First-principles data

We ran r²SCAN+rVV10 shifted to the HSE06 gap on Tl4NpSe4 [C2/m] and found that its theoretical offset of the absorption onset above the band gap is 0.58 eV, its direct optical absorption onset E_onset at 10 μm⁻¹ is 2.71 eV, its coefficient of direct absorption for 589 nm light is 4.5 per μm and its ideal solar cell efficiency for a 0.5 μm thick absorber with direct absorption only is 16.7 %.
We ran r²SCAN+U on K₅Ce₂(SO₄)₆·H₂O [Cc, no. 9] and found that its formation energy from the elements is -2.16 eV per atom.
When Gd2Si4CN6 [P21/c] is calculated with r2SCAN meta-GGA, the effective electron mass at 2° to the a direction is 7.4 mₑ and the electron effective mass me* along the b direction is 12 mₑ.
When LiBaPuO3 [P21/m] is calculated with r2SCAN meta-GGA, the mh* along b is 4.5 mₑ.
We ran r2SCAN meta-GGA on Sr4RhPt [C2/c] and found that its Sr 4d PDOS at EF (states/eV/Sr atom) is 0.40, its Rh 4d PDOS at EF (states/eV/Rh atom) is 0.26 and its Pt 5d PDOS at EF (states/eV/Pt atom) is 0.069.
When La₅IrGe₂N [Cmc2₁, no. 36] is calculated with r2SCAN meta-GGA, the mean Bader basin volume V_Bader of La is 23.5 Å^3, the mean Bader basin volume V_Bader of Ir is 33.4 Å^3, the mean Bader basin volume V_Bader of Ge is 32.6 Å^3 and the mean Bader basin volume V_Bader of N is 16.1 Å^3.
We ran r2SCAN meta-GGA on HfCu₃ [Pmmn, no. 59] and found that its ρ × λ (worst axis) is 16.3 ×10⁻¹⁶ Ω m².
When LaAgTiO₄ [P4/nmm, no. 129] is calculated with HSE06 hybrid DFT, the theoretical smallest direct gap is 3.30 eV and the bandgap calculated with spin–orbit coupling (SOC) is 3.03 eV.
When Ba₂SrBi₂ [Ibam, no. 72] is calculated with r²SCAN+rVV10, the mean Bader basin volume V_Bader of Ba is 34.7 Å^3, the mean Bader basin volume V_Bader of Sr is 24.0 Å^3 and the mean Bader basin volume V_Bader of Bi is 68.2 Å^3.
When CuNi₂Mn₃(PO₄)₆ [P1, no. 1] is calculated with r²SCAN+U, the formation energy from the elements is -2.05 eV per atom.
We ran r2SCAN meta-GGA on BaAu₃GaAl [Cmcm, no. 63] and found that its density of electronic states at εF is 0.42 per eV per atom.
We ran r²SCAN shifted to the HSE06 gap on TlCuTcF₆ [P312, no. 149] and found that its direct optical absorption onset E_onset at 10 μm⁻¹ is 1.88 eV and its ideal solar cell efficiency for a 0.5 μm thick absorber with direct absorption only is 18.5 %.